Computed values

When INT2 for Si–Ge bond cleavage in SiF₃-Ge(GeH₃)₃ (SiGe cluster model) by aqueous HF₂⁻ (3 further explicit waters, etchant at 1 mol/L, associative path; at this point: adduct) is calculated with ωB97M-V/SMD//B3LYP-D4, the Si(central)–Ge(leaving) Wiberg index is 0.70, the central Si atomic charge (IAO) is 1.79 e and the charge of the departing Ge atom in the intrinsic atomic orbital basis is -0.23 e.
When aqueous Si(OH)3-Ge(SiH3)3 (before any attack on the bond shown by the dash) is calculated with ωB97M-V/SMD//B3LYP-D4, the Si(central)–Ge(leaving) Wiberg index is 0.87, the central Si atomic charge (IAO) is 1.62 e, the charge of the departing Ge atom in the intrinsic atomic orbital basis is -0.40 e, the E_HOMO is -9.529 eV and the LUMO eigenvalue (state may have diffuse character) is 0.703 eV.
When the second transition state in the aqueous oxidation of the Si-Ge bond of SiH2(OH)-GeH3 (a cluster model of SiGe) by peracetic acid with HF (3 further explicit waters, etchant at 1 mol/L, its parts already together, multistep oxidation; at this point: Si-O forms and H transfer) is calculated with ωB97M-V/SMD//B3LYP-D4, the Si(central)–Ge(leaving) Wiberg index is 0.88, the central Si atomic charge (IAO) is 0.97 e, the charge of the departing Ge atom in the intrinsic atomic orbital basis is 0.15 e and the Si-O Wiberg bond order (forming bond) is 0.22.
We ran ωB97M-V/SMD//B3LYP-D4 on the first reaction intermediate in the aqueous-phase scission of the Si–Ge linkage of SiH₂(GeH₃)–GeH₃ (modelling SiGe) by F⁻ (6 further explicit waters, etchant at 1 mol/L, associative path; at this point: adduct) and found that its Si(central)–Ge(leaving) Wiberg index is 0.96, its central Si atomic charge (IAO) is 0.55 e, its charge of the departing Ge atom in the intrinsic atomic orbital basis is 0.18 e and its WBI(Si–F, new bond) is 0.27.
When the first reaction intermediate in the aqueous-phase scission of the Si–Ge linkage of Si(GeH₃)(OH)₂–GeH₃ (modelling SiGe) by F⁻ (4 further explicit waters, etchant at 1 mol/L, associative path; at this point: adduct) is calculated with ωB97M-V/SMD//B3LYP-D4, the Si(central)–Ge(leaving) Wiberg index is 0.73, the central Si atomic charge (IAO) is 1.33 e, the charge of the departing Ge atom in the intrinsic atomic orbital basis is -0.01 e and the WBI(Si–F, new bond) is 0.41.
When the second transition state in the aqueous oxidation of the Si-Ge bond of Si(OH)3-GeH3 (a cluster model of SiGe) by H2O2 with F⁻ (3 further explicit waters, etchant at 1 mol/L, its parts already together, multistep oxidation; at this point: Si-Ge breaks) is calculated with ωB97M-V/SMD//B3LYP-D4, the Si(central)–Ge(leaving) Wiberg index is 0.36, the central Si atomic charge (IAO) is 1.85 e and the charge of the departing Ge atom in the intrinsic atomic orbital basis is -0.27 e.
We ran ωB97M-V/SMD//B3LYP-D4 on the first transition structure for scission of the Si-Ge bond of Si(OH)₃-Ge(SiH₃)₃, a molecular model of SiGe, by the F⁻ ion in water (3 further explicit waters, etchant at 1 mol/L, associative path; at this point: Si-F forms) and found that its Si(central)–Ge(leaving) Wiberg index is 0.83, its central Si atomic charge (IAO) is 1.62 e, its charge of the departing Ge atom in the intrinsic atomic orbital basis is -0.38 e and its Si-F Wiberg bond order (forming bond) is 0.20.
We ran ωB97M-V/SMD//B3LYP-D4 on the intermediate on the aqueous HO₂⁻ oxidation pathway for the Si-Ge bond of the Si(OH)₂F-GeH₃ cluster representing SiGe (3 further explicit waters, etchant at 1 mol/L, multistep oxidation; at this point: adduct) and found that its Si(central)–Ge(leaving) Wiberg index is 0.81, its central Si atomic charge (IAO) is 1.61 e and its charge of the departing Ge atom in the intrinsic atomic orbital basis is 0.08 e.
We ran ωB97M-V/SMD//B3LYP-D4 on the intermediate in the aqueous oxidation of the Si-Ge bond of Si(OH)3-Ge(SiH3)3 (a cluster model of SiGe) by peracetic acid (3 further explicit waters, etchant at 1 mol/L, multistep oxidation; at this point: adduct) and found that its Si(central)–Ge(leaving) Wiberg index is 0.77, its central Si atomic charge (IAO) is 1.58 e and its charge of the departing Ge atom in the intrinsic atomic orbital basis is -0.36 e.